DFT results

At the LAK on r2SCAN geometries level, an O atom (bonded to 3 In and 1 Ga at 1.89 to 2.22 Å) in amorphous In-Ga-Zn oxide (In:Ga:Zn = 10:1:1) (defect-free, quenched sample 1) (remark: such values missed their lab check; a learned potential made the glass) shows an oxygen-17 quadrupolar coupling C_Q of -1.74 MHz.
At the HSE06 on r2SCAN geometries level, an O atom (bonded to 3 Ga at 1.81 to 1.92 Å) in Ga2O3 in the amorphous state (pristine structure from quench run 3) (remark: such values missed their lab check; a learned potential made the glass) shows an oxygen-17 quadrupolar coupling C_Q of 4.55 MHz.
According to HSE06 on r2SCAN geometries, an O atom (of a hydroxyl; neighbours Zn at 2.11 Å (which has 4 O), In at 2.26 Å (6 O), In at 2.28 Å (5 O); H at 0.977 Å; 0.98 Å from the defect) at interstitial H (charge +1; as a hydroxyl; nearest metals In at 2.6 Å, In at 2.7 Å, Zn at 2.9 Å, In at 2.9 Å and In at 3.1 Å) in amorphous phase of In-Ga-Zn-O with 3:1:1 cation stoichiometry (remark: such values missed their lab check; a learned potential made the glass) has an oxygen-17 quadrupolar coupling C_Q of -5.69 MHz and a η (EFG) of 0.81.
According to HSE06 on r2SCAN geometries, an O atom (neighbours In at 2.15 Å (which has 5 O), In at 2.17 Å (5 O), In at 2.25 Å (5 O), In at 2.37 Å (6 O); 3.68 Å from the defect) at an O vacancy holding one H (charge -1; as H on metal; the missing O was bonded to 3 In; nearest metals In at 2.1 Å, In at 2.4 Å, In at 2.5 Å, In at 3.2 Å and In at 3.6 Å) in In2O3 in the amorphous state (remark: such values missed their lab check; a learned potential made the glass; it may ionize in a larger cell; metals trap two of the electrons, and in HSE06 such forms are almost never as stable as charge +1; includes a lasting rearrangement of the glass) has an oxygen-17 quadrupolar coupling C_Q of 3.40 MHz and a η (EFG) of 0.70.
According to DFT-r2SCAN, an O atom (bonded to 1 In, 1 Ga and 2 Zn; 3.99 Å from the defect) at interstitial H (charge -1; as a hydroxyl; nearest metals Ga at 2.5 Å, In at 2.5 Å, In at 2.6 Å, In at 2.7 Å and Zn at 2.8 Å) in amorphous In-Ga-Zn oxide (In:Ga:Zn = 1:1:4) (remark: such values missed their lab check; a learned potential made the glass; it may ionize in a larger cell; metals trap two of the electrons, and in HSE06 such forms are almost never as stable as charge +1; includes a lasting rearrangement of the glass) has an oxygen-17 quadrupolar coupling C_Q of 1.98 MHz and a η (EFG) of 0.44.
According to DFT-r2SCAN, an O atom (bonded to 3 In and 1 Zn; 2.56 Å from the defect) (the higher in coupling of 2 such) at interstitial H (charge -1; as H on metal; nearest metals In at 1.9 Å, In at 1.9 Å, In at 2.5 Å, In at 2.8 Å and Zn at 3.3 Å) in amorphous In-Ga-Zn oxide (In:Ga:Zn = 5:1:3) (remark: such values missed their lab check; a learned potential made the glass; usually not the lowest form at this charge) has an oxygen-17 quadrupolar coupling C_Q of 4.45 MHz and a η (EFG) of 0.55.
According to LAK on r2SCAN geometries, an O atom (bonded to 2 In and 1 Ga; 3.68 Å from the defect) at an O vacancy holding one H (charge -1; as H on metal; the missing O was bonded to 1 In, 1 Ga and 2 Zn; nearest metals Ga at 1.7 Å, Zn at 2.1 Å, In at 2.5 Å, Zn at 2.9 Å and Zn at 3.5 Å) in amorphous phase of In-Ga-Zn-O with 4:2:3 cation stoichiometry (remark: such values missed their lab check; a learned potential made the glass; it may ionize in a larger cell; metals trap two of the electrons, and in HSE06 such forms are almost never as stable as charge +1) has an oxygen-17 quadrupolar coupling C_Q of -3.82 MHz.
At the HSE06 on r2SCAN geometries level, an O atom (bonded to 1 In, 1 Ga and 1 Zn; 4.00 Å from the defect) at interstitial H (charge +1; as a hydroxyl; nearest metals Zn at 2.3 Å, Zn at 2.4 Å, In at 2.6 Å, Zn at 2.7 Å and Ga at 2.9 Å) in a-InGaZnO4 at a low density of 4.75 g/cm³ (remark: such values missed their lab check; a learned potential made the glass) shows an oxygen-17 quadrupolar coupling C_Q of 5.32 MHz.
At the DFT-r2SCAN level, an O atom (bonded to 2 In, 1 Ga and 1 Zn at 1.94 to 2.22 Å) in amorphous In-Ga-Zn oxide (In:Ga:Zn = 5:1:6) (defect-free, quenched sample 2) (remark: such values missed their lab check; a learned potential made the glass) shows an oxygen-17 quadrupolar coupling C_Q of -1.28 MHz and a η (EFG) of 0.72.
According to r2SCAN with semicore states, an O atom (bonded to 1 In and 2 Ga at 1.84 to 2.27 Å) in amorphous phase of In-Ga-Zn-O with 2:2:1 cation stoichiometry (pristine structure from quench run 6) (remark: such values missed their lab check; a learned potential made the glass) has an oxygen-17 quadrupolar coupling C_Q of 5.34 MHz.
At the LAK on r2SCAN geometries level, an O atom (bonded to 3 Ga; 2.65 Å from the defect) at interstitial H (charge -1; as H on metal; nearest metals Ga at 1.5 Å, Ga at 2.8 Å, Ga at 3.1 Å, Ga at 3.3 Å and In at 3.4 Å) in a-InGaO (In:Ga = 1:5) (remark: such values missed their lab check; a learned potential made the glass; usually not the lowest form at this charge) shows an oxygen-17 quadrupolar coupling C_Q of 5.14 MHz.
At the DFT-r2SCAN level, an O atom (bonded to 1 In and 2 Ga; 3.18 Å from the defect) at an O vacancy (charge 0; the missing O was bonded to 3 Ga; nearest metals Ga at 1.6 Å, Ga at 1.7 Å, Ga at 2.4 Å, Ga at 2.8 Å and Ga at 3.2 Å) in amorphous phase of In-Ga-Zn-O with 1:4:1 cation stoichiometry (remark: such values missed their lab check; a learned potential made the glass) shows an oxygen-17 quadrupolar coupling C_Q of 5.48 MHz and a η (EFG) of 0.46.
According to LAK on r2SCAN geometries, an O atom (bonded to 4 In; to 3 In without the defect; 3.36 Å from the defect) at an O vacancy (charge +2; the missing O was bonded to 3 In and 1 Ga; nearest metals Ga at 2.1 Å, In at 2.2 Å, In at 2.6 Å, In at 2.6 Å and Ga at 3.3 Å) in a-InGaO (In:Ga = 2:1) (remark: such values missed their lab check; a learned potential made the glass) has an oxygen-17 quadrupolar coupling C_Q of -1.58 MHz.
According to LAK on r2SCAN geometries, an O atom (bonded to 2 Ga at 1.83 to 1.84 Å) in amorphous In-Ga-Zn oxide (In:Ga:Zn = 1:3:2) (defect-free, quenched sample 3) (remark: such values missed their lab check; a learned potential made the glass) has an oxygen-17 quadrupolar coupling C_Q of 4.12 MHz.
According to DFT-r2SCAN, an O atom (bonded to 1 In and 2 Ga; to 2 In and 2 Ga without the defect; 1.80 Å from the defect) at an O vacancy (charge +2; the missing O was bonded to 1 In and 2 Ga; nearest metals Ga at 2.1 Å, In at 2.1 Å, Ga at 2.2 Å, Ga at 2.6 Å and Ga at 3.4 Å) in amorphous In-Ga oxide (In:Ga = 1:2) (remark: such values missed their lab check; a learned potential made the glass; includes a lasting rearrangement of the glass) has an oxygen-17 quadrupolar coupling C_Q of 4.52 MHz and a η (EFG) of 0.15.
At the HSE06 on r2SCAN geometries level, an O atom (bonded to 2 Ga and 2 Zn; to 1 Ga and 3 Zn without the defect; 3.84 Å from the defect) at interstitial H (charge +1; as a hydroxyl; nearest metals Zn at 2.3 Å, Ga at 2.5 Å, In at 2.7 Å, Zn at 2.8 Å and Ga at 3.0 Å) in amorphous In-Ga-Zn oxide (In:Ga:Zn = 1:2:1) (remark: such values missed their lab check; a learned potential made the glass; includes a lasting rearrangement of the glass; the sign means little, as η is near 1) shows an oxygen-17 quadrupolar coupling C_Q of 2.41 MHz.